{"formula": "polar orthorhombic HfO2", "sg": "Pca21", "case": "O–H defect pair (O(i)–H(i)), charge 0, spin 1/2, about C1 symmetry, nucleus: Hf with 7 O at 2.02 to 2.24 Å, 2.08 Å from the atom with the most spin", "xc": "HSE06 hybrid DFT", "remark": "this charge is never the stable one; the electron may be partly the host's own; the isotropic part lacks core polarization", "hafnium-177 hyperfine interaction tensor eigenvalue closest to zero [MHz]": -21.8, "¹⁷⁷Hf principal hyperfine coupling constant (middle by magnitude) [MHz]": -23.0, "largest-magnitude principal value of the ¹⁷⁷Hf hyperfine tensor [MHz]": -24.1}